{"formula": "tetragonal Cr3Al4", "sg": "I4/mmm, no. 139", "case": "(1 0 0) surface plane, 7.5 Å thick", "xc": "PET-OMat-S (machine-learned potential)", "surface energy [J/m²]": 2.08}